Task: estimate the EAM (force field) result for delta-Al3Ni2 (P-3m1) (+0.75% shear strain between [1-100] and [0001]).
Answer: elastic strain energy 0.055 meV atom⁻¹ and shearing stress (τ) 0.147 GPa

Q: What does Stillinger-Weber (force field) give for Hg3S2Se (P-4m2) (P-4m2 order with 44% unlike pairs)?
A: The ΔE relative to the P-4m2 ordered structure (22% unlike pairs) is -0.183 meV atom⁻¹.